Computed values

Q: What does DFT-r2SCAN give for PKU-5 (Al4B6O15) (at 300 K)?
A: The median speed (heat carriers along the worst direction) is 3.4 km/s and the median lifetime (heat carriers along the worst direction) is 18 ps.

Q: What does r2SCAN+rVV10 give for AsTeSe2 [P1, #1] (remark: without LO-TO splitting)?
A: The top optical phonon is 270 cm-1.

Task: estimate the r2SCAN and HSE06 result for RbGdW2O8 [C2/c].
Answer: strongest infrared line 758 cm-1, strongest infrared line's intensity 2294 km/mol, total infrared intensity 11471 km/mol and highest polar longitudinal frequency 943 cm-1

Task: estimate the DFT-r2SCAN result for the Hf 4f core level of HfSnO4 [I-4m2] (reference: hafnium, in space group 194).
Answer: binding energy from the valence band top 13.91 eV, binding energy shift -0.29 eV, initial state part of the shift -2.41 eV and screening part of the shift 2.12 eV